Ta3Hf4TiSi8 (space group Pmm2)
functional: PET-OMat-S (machine-learned potential)
remark: doubtful: the cell and its end members may not have kept one structure
energy of mixing ΔE_mix (reference states: Ta3Ti5Si8 and Ta3Hf5Si8, both in space group Pmm2): 0.456 meV atom⁻¹

YIrCoSi2 (space group I-4m2), neutral Y-on-Co antisite, 25-atom cell, from the pure elements
functional: MACE-MPA-0 (machine-learned potential)
defect formation energy: 2.6 eV

TiBrCl (space group P4/nmm), (100) surface, 11.5 Å film
functional: DFT-PBEsol
largest single-site spin moment (m_max): 1.674 μ_B

CoSbO4 (space group Imma), (110) surface, 8.4 Å film
functional: DFT-PBEsol
electron affinity: 5.1 eV

ZrMoSe2Te2 (space group Pm), nanosheet, 1 layer
functional: rev-vdW-DF2
enthalpy of formation: -0.6 eV/atom

C40 VSi2, (0001) surface, 4.2 Å film
functional: DFT-r2SCAN
remark: doubtful: it includes the strain energy of another functional's geometry
specific surface energy: 2.2 J/m²

CdHg2S3 (space group P3m1), (11-20) surface, 8.5 Å film
functional: DFT-PBE
specific surface energy: 0.2 J/m²

Nb3N5 (space group Cmcm), (001) surface, 15.5 Å film
functional: DFT-PBE
average distance from each atom to its closest neighbor: 1.968 angstrom
distance between the top and bottom atomic planes of the slab: 14.30 angstrom
shortest interatomic contact: 1.841 angstrom

SrBiS2F, As substituting for S (4-fold site) in a sheet, 25% As
functional: rSCAN
remark: doubtful
workfunction: 5.5 eV

Ba2SrPbSn4O12 (space group I4/mmm)
functional: mBJ
remark: doubtful
harmonic mean of the directional hole effective masses: 1.363 mₑ

HfSiO4 (space group P-421m), (100) surface, 6.7 Å film
functional: DFT-HSE06
calculated minimum direct energy gap: 5.144 eV

In2AlGaO6 (space group R3)
functional: MACE-MPA-0+D3(BJ) (machine-learned potential)
bulk modulus: 154 GPa

ZrSi2 (space group Cmcm), (001) surface, 3.7 Å film
functional: DFT-PBE
average distance from each atom to its closest neighbor: 2.492 angstrom
distance between the top and bottom atomic planes of the slab: 2.111 angstrom
shortest interatomic contact: 2.351 angstrom

HgS (space group P3221), I on the S site, 1 in 12
functional: DFT-r2SCAN
remark: doubtful: it includes the strain energy of another functional's geometry
substitution energy E_sub: 1.0 eV

LaCe7 (space group Fm-3m)
functional: r²SCAN+SOC
volume: 26 Å³/atom

B1 LiH, Pb on the Li site, 1 in 27
functional: DFT-HSE06
calculated maximum gap around the Fermi energy: 2.251 eV
calculated occupied-unoccupied gap: 0.000 eV

Sr2ZrRuO6 (space group I4/m), neutral O vacancy (4-fold site), 30-atom cell, from the pure elements
functional: DFT-r2SCAN
remark: doubtful: it includes the strain energy of another functional's geometry
defect formation energy: 4.8 eV

GeSb2Te4 (space group R3m), nanosheet, 1 layer
functional: vdW-DF2
remark: doubtful
electron affinity: 4.2 eV

Ag8O3F (space group P-3m1)
functional: DFT-r2SCAN
volume: 14 Å³/atom

ordered MgCl1.5Br0.5 (space group P-6m2), (11-20) surface, 6.5 Å film
functional: DFT-PBEsol
specific surface energy: 0.1 J/m²

BaZnAsF (space group P4/nmm), (100) surface, 4.2 Å film
functional: DFT-PBEsol
electron affinity: 2.9 eV

HfSiC2 (space group R3m), (11-20) surface, 8.3 Å film
functional: DFT-PBE
calculated energy band gap: 0.7 eV

SrCaTi2O6 (space group I-42m), (100) surface, 5.5 Å film
functional: DFT-PBE
calculated energy band gap: 3.2 eV

Rh3Te4 (space group C2/m), (001) surface, 11.8 Å film
functional: DFT-PBEsol
specific surface energy: 1.2 J/m²

Na3AsSe4 (space group P-421c)
functional: revPBE
enthalpy of formation: -0.7 eV/atom

Pt5InAs (space group P4/mmm), neutral antisite In on the As sublattice, 28-atom cell
functional: DFT-PBE
average outward breathing displacement of the defect's nearest neighbours: 0.097 angstrom
greatest distance moved by any host atom: 0.100 angstrom

hexagonal Y2O3 (space group P-3m1), La on the Y site, 1 in 18
functional: DFT-PBEsol
remark: doubtful: it includes the strain energy of another functional's geometry
substitution energy E_sub: 0.6 eV

ordered Cd0.5Zn0.5Te (space group P3m1), (11-20) surface, 6.6 Å film
functional: DFT-r2SCAN
ionization energy: 5.7 eV

wurtzite HgTe (space group P63mc), neutral Hg vacancy, 36-atom cell, Hg-rich
functional: DFT (LDA)
remark: doubtful: it includes the strain energy of another functional's geometry
defect formation energy: 1.8 eV

C11b Cr2Al, Pb on the Al site, 1 in 9
functional: DFT-PBEsol
remark: doubtful: it includes the strain energy of another functional's geometry
substitution energy E_sub: 2.5 eV

AgAlSSe (space group Cc), (010) surface, 4.1 Å film
functional: DFT-PBE
ionization energy: 6.3 eV

InBN2 (space group P3m1)
functional: PW91
harmonic mean of the directional hole effective masses: 0.345 mₑ